With rev-vdW-DF2, we obtain for the reaction of adsorbed MoCl<sub>4</sub> with adsorbed Zn to give adsorbed MoCl<sub>3</sub> and adsorbed ZnCl on Mo(110) pre-covered with 14.3 Zn atoms per nm² (slab cell with a surface area of 1.12 nm²) a length of the breaking Mo-Cl bond in the transition state of 3.45 Å, a Cl-Zn bond length in the transition state (forming bond) of 2.49 Å, an absolute value of the transition-state imaginary frequency, frozen slab of 57 cm-1, a net Bader charge on the adsorbate in the activated complex of -1.11 e and a ZPE correction to E<sub>a</sub>,fwd of -0.02 eV. With rev-vdW-DF2, we obtain for the splitting of surface-bound MoO<sub>2</sub>(NH)Cl<sub>2</sub> into surface-bound MoO<sub>2</sub>(NH)Cl and one chlorine adatom on the (001) face of beta-Mo<sub>2</sub>N terminated by molybdenum and nitrogen a length of the breaking Mo-Cl bond in the transition state of 3.34 Å, an absolute value of the transition-state imaginary frequency, frozen slab of 71 cm-1, a net Bader charge on the adsorbate in the activated complex of -1.90 e and a ZPE correction to E<sub>a</sub>,fwd of -0.02 eV. With rev-vdW-DF2, we obtain for the reaction MoCl* → Mo* + Cl* on Si-terminated hexagonal MoSi2(10-11) a length of the breaking Mo-Cl bond in the transition state of 2.89 Å, an absolute value of the transition-state imaginary frequency, frozen slab of 33 cm-1, a net Bader charge on the adsorbate in the activated complex of -0.63 e and a ZPE correction to E<sub>a</sub>,fwd of -0.01 eV.